DFT results

When the formation of AsBr₂⁺ by gas-phase elimination of atomic O from the rearranged molecular ion AsOBr₂⁺ is calculated with ωB97M-V//ωB97X-D3(BJ) (remark: not checked against measurements), the E_diss at 0 K is 2.77 eV.
When the reaction Ru(chd)(CO)3 → C9H7O3Ru* + H* (by C-H scission; Ru(chd)(CO)3 = tricarbonyl(1,3-cyclohexadiene)ruthenium) at a full inhibitor layer of butanal (bound by butanal → C4H7O* + ½ H2; 3.8 per nm²), less one molecule per cell, on bare Ru(0001) surface (1.57 nm² supercell, gas pressure 10 Pa) is calculated with transition-state theory on rev-vdW-DF2//r²SCAN+rVV10 (remark: not checked against measurements; an unconfirmed saddle; the inhibitors move aside, over an unknown barrier; with estimated vibrations), the Arrhenius activation energy referenced to the adsorbed state at 250 °C is 0.58 eV, the log10 of the forward rate constant from the adsorbed state (s⁻¹) at 250 °C is 7.5, the common logarithm of the rate coefficient for the reverse process (per second) at 250 °C is -0.6 and the log10 of the fraction of impinging molecules that react at 250 °C is -8.4.
When La on Al's site in a stack of amorphous Al2O3 between TiN(001) electrodes (8.5 Å from the electrode's outer plane at interface 1, in the amorphous Al2O3, at a site bonded to 4 O, 8.6×10¹³ per cm²) is calculated with DFT-HSE06 (remark: one site in one model; includes another atom's leaving its site; includes a wider rearrangement of the stack; a hybrid's energy for a metal is a doubtful reference; not checked against measurements), the formation energy at the electrode's Fermi level (against double hcp La and fcc Al) is -0.35 eV.
We ran DD-r²SCAN on an Ir_Si center in 4H-SiC (energetically preferred configuration in each charge state) (remark: its two charges lie on unlike sites or axes; not checked against measurements) and found that its (+/0) CTL above the VBM is 1.89 eV, its linear pressure coefficient of ε(+1/0) − E_VBM is 3 meV/GPa and its rate of change with pressure of EC − ET for the (+1/0) level is 0 meV/GPa.
We ran r²SCAN+rVV10 on gadolinium-doped Hf₀.₅Zr₀.₅O₂ in the polar Pca2_1 phase, Gd on 12.5% of cation sites with compensating V_O on 3.12% of O sites ((001)-oriented film at 0% biaxial strain, single Hf₁₄Zr₁₄Gd₄O₆₂ special quasirandom structure) and found that its volume per cation is 34.42 Å3, its mean polar displacement of the anions from their fluorite sites is 0.240 Å and its σ∥ (mean in-plane stress, tensile positive) is 0.0 GPa.
When polar orthorhombic (Pca21) Hf₀.₅Zr₀.₅O₂ with Ce on 6.25% of the cation sites ((001)-oriented film at +2% biaxial strain, single Hf₁₅Zr₁₅Ce₂O₆₄ special quasirandom structure) is calculated with r²SCAN+rVV10, the effective coordination of O atoms is 3.3 and the mean O bond length is 2.157 Å.
When zirconium-doped R3m InGaZnO₄ with a dopant concentration of 1.4×10²¹ cm⁻³ (11.1% of the gallium sites) (crystal with separate Ga and Zn layers, neutral dopants in a periodic supercell, undoped r2SCAN lattice parameters, without SOC) is calculated with HSE06 on r²SCAN geometries (remark: this method missed its lab check), the Fermi level position above the VBM is 4.288 eV, the upward shift of the absorption onset energy is 1.306 eV, the optical effective mass of electrons m*_opt is 0.450 mₑ and the intraband plasma frequency is 2.04 eV.
We ran DFT-r2SCAN on monoclinic ZrO₂, space group P21/c, with Ti substituted on 12.5% of the cation sublattice (in-plane cell vectors of the polar phase's (111) plane scaled by +2% biaxial strain, own orientation of lowest energy, one special quasi-random Zr₂₈Ti₄O₆₄ cell) (remark: not checked against measurements) and found that its shortest pseudocubic lattice parameter is 4.951 Å, its intermediate pseudocubic lattice parameter is 5.147 Å and its largest pseudocubic lattice parameter is 5.310 Å.
We ran r²SCAN+rVV10 on SiH2(NEt2)2 adsorbed on Mo(110), with half a layer of O in threefold hollows (2×1) (coverage 0.55 × 10¹⁴ cm⁻², molecular state) (remark: not checked against measurements; at best metastable, as a reacted form is lower in r2SCAN+rVV10) and found that its E_ads (negative for stable adsorption) is -1.46 eV.
When the reaction H* + H* → H2(g) (recombinative desorption) at two top atoms that surface each other across a trough (Si-H and Ge-H) on H-passivated Si(110) (1.25 nm² slab cell) is calculated with transition-state theory on r²SCAN+rVV10 (remark: this method missed its lab check on barriers), the log k (base 10, s⁻¹), 400 °C is -1.1, the log k (base 10, s⁻¹), 600 °C is 2.6, the log k (base 10, s⁻¹), 800 °C is 4.9 and the log k (base 10, s⁻¹), 1000 °C is 6.4.
When the initial uptake of HfCl4 after the inhibitor pyridine (100 Pa; a full layer wherever it stays) on bare Cu(111) versus β-Si3N4(0001) with 6.0 OH and 6.0 NH per nm² (precursor at 10 Pa) is calculated with transition-state theory on optB88-vdW//r²SCAN+rVV10 (no better than guessing on published processes) (remark: r2SCAN+rVV10 missed its lab check on sticking probabilities; first steps on ideal surfaces, not a film's selectivity; the limits are for a further step that takes 1 s or no time; the slab has a lower form; this approach missed its lab check on selectivity; uptake on Cu(111) is rough; uptake on hydroxylated Si3N4 may be too low), the lower bound on log₁₀(r_Cu(111)/r_Si₃N₄) for hydroxylated Si₃N₄ at 150 °C is -8.1, the lower bound on log₁₀(r_Cu(111)/r_Si₃N₄) for hydroxylated Si₃N₄ at 250 °C is -9.6, the lower bound on log₁₀(r_Cu(111)/r_Si₃N₄) for hydroxylated Si₃N₄ at 350 °C is -4.6, the upper-bound estimate of the decadic logarithm of the uptake-rate ratio of Cu(111) to hydroxylated Si₃N₄ at 150 °C is 6.5, the upper-bound estimate of the decadic logarithm of the uptake-rate ratio of Cu(111) to hydroxylated Si₃N₄ at 250 °C is 6.2 and the upper-bound estimate of the decadic logarithm of the uptake-rate ratio of Cu(111) to hydroxylated Si₃N₄ at 350 °C is 6.0.
When an isolated Ir adatom on Ir(111) with 0.25 ML of Ge substituted into the surface layer is calculated with r²SCAN+rVV10 (remark: the adatom is metastable, as it's lower once it enters or rearranges the surface; the adatom is partly embedded, or the surface buckles under it; the added element's arrangement is assumed), the nearest-neighbour distance to Ge at the preferred adsorption site is 2.30 Å, the perpendicular height over the clean surface's highest atom, in the most favorable site is 1.47 Å, the Bader charge q in the most favorable site is -0.25 e and the abs(μ_spin) on the adatom (Hirshfeld, lowest site) is 0.52 μ_B.
We ran B2GP-PLYP-D3(BJ)//ωB97X-D3(BJ) on the gas-phase dissociative electron attachment e⁻ + Ru(dmbd)(CO)2 → Ru(dmbd)(CO)⁻ + CO (dmbd: 2,3-dimethylbutadiene) (remark: not checked against measurements) and found that its thermochemical onset at 0 K is 1.25 eV.
When isolated Bi atom on substrate-free 1H-WS₂ single layer with a through-thickness S divacancy, one S atom missing from each face at the same lateral site is calculated with rev-vdW-DF2 on r²SCAN+rVV10 geometries (remark: the same calculation in r2SCAN+rVV10 missed its lab check; a lower state that displaces an atom of the sheet isn't counted), the E_sheet + E_free atom − E_sheet+atom at the most stable site is 2.46 eV and the ΔE_min (ref. adatom on pristine sheet) is -2.14 eV.
We ran harmonic transition-state theory on RPBE//rev-vdW-DF2 on the reaction Zn(Me-amd)* → Zn* + Me-amd* on Rh(111) (Me-amd: N,N'-dimethylacetamidinate) and found that its 200 °C forward rate constant, log10(k/s⁻¹) is 12.6, its 300 °C forward rate constant, log10(k/s⁻¹) is 12.6, its 400 °C forward rate constant, log10(k/s⁻¹) is 12.6 and its log10 of the reverse rate constant in s⁻¹ at 300 °C, per site at unit coverages is 8.5.
We ran transition-state theory on optB88-vdW//r²SCAN+rVV10 on the reaction MoF6 → MoF5* + F* at a full inhibitor layer of butylphosphonic acid (bound by BuPO3H2 + OH* → PC4H10O3* + H2O; 5.4 per nm²), less one molecule per cell, on amorphous Al₂O₃ film surface with an areal OH density of 7.2/nm² (1.11 nm² supercell, gas pressure 10 Pa) (remark: not checked against measurements; a higher saddle may lie on the way; an unconfirmed saddle; one patch of a glass that a learned potential made; the reference layer relaxed to a lower form; the slab has a lower form; with estimated vibrations) and found that its log10 of the forward rate constant from the adsorbed state (s⁻¹) at 400 °C is 1.7.